Calculated properties

compound  space group  functional  remark  result
CuHg2CdGaTe5(051)  C2221, #20  r2SCAN+rVV10  -  specific surface energy 0.4 J m⁻²
In5Nb11O30  R3m  r2SCAN with the gap of HSE06, with independent particles  -  thin-film extinction coefficient (k) at λ = 248 nm 1.32; n_film(248 nm) 2.87
Li12Mg3Si4  I-43d, #220  r2SCAN meta-GGA  -  transport spin polarization (negative if minority spins dominate) 0.00 %; min. plasma freq. over all directions 1.39 eV; largest principal plasma frequency 1.39 eV; resistivity–mean free path product 105.9 10⁻¹⁶ Ω m²; resistivity times electron mean free path along the axis where the product is smallest 105.9 10⁻¹⁶ Ω m²; resistivity scaling figure of merit ρ0 × λ (worst axis) 105.9 10⁻¹⁶ Ω m²
ordered K0.5Li0.5LuO2  P-3m1, #164  HSE06 hybrid DFT  without LO-TO splitting  highest optical phonon frequency at Γ 870 cm-1